Calculated properties

| Formula | Space group | System | Theory | Remark | Average DOS within approximately ±0.2 eV of the Fermi level [states/eV per atom] |
|---|---|---|---|---|---|
| TiTaWRu intermetallic | No. 99 | (110)-oriented surface, film 4.4 angstroms in thickness | DFT-r2SCAN | - | 1.183 |
| Ag2In | I41/amd | (101) surface, 8.2 Å film | DFT-r2SCAN | doubtful | 0.367 |
| Hf2Sn intermetallic | No. 139 | (001)-oriented surface, film 14.4 angstroms in thickness | rev-vdW-DF2 | - | 1.181 |
| (010) Sc3GeTe2 surface | No. 15 | film 6.0 angstroms in thickness | DFT-r2SCAN | - | 0.535 |